β-ZrF4(100), reaction Zr(tfac)2* + 2 F* → Zr vacancy + ZrF2(tfac)2(g) (tfac = trifluoroacetylacetonate) at a top Zr atom (originally bonded to 6 F), 1.54 nm² cell
functional: rev-vdW-DF2//r2SCAN+rVV10
remark: not checked against measurements; a state may be metastable; crowded by its periodic images
desorption energy of the volatile etch product: 2.88 eV

six-coordinated surface site of GaF3(01-12), reaction Ga(HCOO)3* → Ga vacancy + Ga(HCOO)3(g) at a top Ga atom (originally bonded to 6 F), 2.01 nm² cell
functional: ωB97M-V//r2SCAN+rVV10
remark: not checked against measurements; a state may be metastable
desorption energy of the volatile etch product: 5.35 eV

β-ZrF4(100) plus one ZrF4 formula unit, reaction Zr(tfac)2* + 2 F* → ZrF2(tfac)2(g) (tfac = trifluoroacetylacetonate) at the added Zr atom (originally bonded to 6 F), 1.54 nm² cell
functional: RPBE//r2SCAN+rVV10
remark: not checked against measurements
desorption energy of the volatile etch product: -0.32 eV

LaCl3(10-10), reaction La(tfac)2* + Cl* → La vacancy + LaCl(tfac)2(g) (tfac = trifluoroacetylacetonate) at a top La atom (originally bonded to 8 Cl), 1.96 nm² cell
functional: rev-vdW-DF2//r2SCAN+rVV10
remark: not checked against measurements
desorption energy of the volatile etch product: 3.94 eV

α-Al2O3(0001) slab with a fluorinated surface holding 10.2 F per nm², reaction AlCl* + 2 F* → Al vacancy + AlF2Cl(g) at a top Al atom (originally bonded to 3 F and 3 O), in a rebuilt form of the surface, 1.37 nm² cell
functional: rev-vdW-DF2//r2SCAN+rVV10
remark: not checked against measurements; the surface has many rebuilt forms, and lower ones may exist
desorption energy of the volatile etch product: 4.28 eV

F-terminated m-HfO2(-111) (18.3 F nm⁻²), reaction Hf(CF3COO)2* + 2 F* → Hf vacancy + HfF2(CF3COO)2(g) at a top Hf atom (originally bonded to 6 F; already out on the surface, 6.3 Å from its lattice site), in a rebuilt form of the surface, 1.31 nm² cell
functional: RPBE//r2SCAN+rVV10
remark: not checked against measurements; the surface has many rebuilt forms, and lower ones may exist; the surface is metastable, as it has a lower form
desorption energy of the volatile etch product: 0.51 eV

pristine CaO(100) surface, reaction CaCl2(py)* + 2 H* (on O) → Ca vacancy holding 2 H + CaCl2(py)(g) (py = pyridine) at a top Ca atom (originally bonded to 5 O), 1.37 nm² cell
functional: r2SCAN+rVV10
remark: not checked against measurements; a state may be metastable
desorption energy of the volatile etch product: 4.22 eV

amorphous HfOF2, reaction HfI2* + 2 F* → Hf vacancy + HfF2I2(g) at a top Hf atom (originally bonded to 6 F), 1.39 nm² cell
functional: r2SCAN+rVV10
remark: not checked against measurements; a state may be metastable; one site of one small amorphous model
desorption energy of the volatile etch product: 2.75 eV

clean TiO2(110) (rutile), reaction Ti(SCH3)4* + 4 H* (on O) → Ti vacancy holding 4 H + Ti(SCH3)4(g) at a top Ti atom (originally bonded to 5 O), 1.15 nm² cell
functional: HSE06-D3(BJ)//r2SCAN+rVV10
remark: not checked against measurements; a state may be metastable; sensitive to the slab's thickness
desorption energy of the volatile etch product: 3.60 eV

LaF3(0001), reaction La(OH)3* → La vacancy + La(OH)3(g) at a top La atom (originally bonded to 9 F), 1.33 nm² cell
functional: RPBE//r2SCAN+rVV10
remark: not checked against measurements
desorption energy of the volatile etch product: 3.14 eV

InF3(01-12), reaction In(SCH3)2* + F* → In vacancy + InF(SCH3)2(g) at a top In atom (originally bonded to 6 F), 1.17 nm² cell
functional: RPBE//r2SCAN+rVV10
remark: not checked against measurements
desorption energy of the volatile etch product: 2.29 eV

fluorinated rutile SnO2(110) slab with 9.3 surface F per nm², reaction Sn(Me2amd)* + 3 F* → Sn vacancy + SnF3(Me2amd)(g) (Me2amd = N,N'-dimethylacetamidinate) at a top Sn atom (originally bonded to 5 O and 1 F), 1.29 nm² cell
functional: rev-vdW-DF2//r2SCAN+rVV10
remark: not checked against measurements; sensitive to the slab's thickness
desorption energy of the volatile etch product: 4.27 eV

ZnF2(110), reaction Zn(OH)2* → Zn vacancy + Zn(OH)2(g) at a top Zn atom (originally bonded to 5 F), 1.65 nm² cell
functional: r2SCAN+rVV10
remark: not checked against measurements
desorption energy of the volatile etch product: 4.46 eV

six-coordinated surface site of ScF3(100), reaction Sc(Me2amd)* + 2 F* → Sc vacancy + ScF2(Me2amd)(g) (Me2amd = N,N'-dimethylacetamidinate) at a top Sc atom (originally bonded to 6 F), 1.62 nm² cell
functional: RPBE//r2SCAN+rVV10
remark: not checked against measurements; includes a rearrangement of the surface; the vacancy's form may be peculiar to r2SCAN+rVV10
desorption energy of the volatile etch product: 3.61 eV

6-fold site of α-AlF3(01-12), reaction Al(hfac)* + 2 F* → Al vacancy + AlF2(hfac)(g) at a top Al atom (originally bonded to 6 F), 1.92 nm² cell
functional: r2SCAN+rVV10
remark: not checked against measurements
desorption energy of the volatile etch product: 6.05 eV

NiF2(110), reaction Ni(NMe2)2* → Ni vacancy + Ni(NMe2)2(g) at a top Ni atom (originally bonded to 5 F), 1.20 nm² cell
functional: RPBE//r2SCAN+rVV10
remark: not checked against measurements; its electronic state is in doubt
desorption energy of the volatile etch product: 0.09 eV